{"formula": "nickel monosilicide", "sg": "Pnma, No. 62", "case": "Mn on the Ni site, Δμi ≤ 0 and vacancy E_f ≥ 0 as the only bounds on the rich limits, no limits from other compounds", "xc": "RPBE on r²SCAN geometries", "remark": "not checked against measurements", "solution energy (Ni-rich, Mn from bulk Mn) [eV]": 0.39, "solution energy (Si-rich, Mn from bulk Mn) [eV]": -0.53}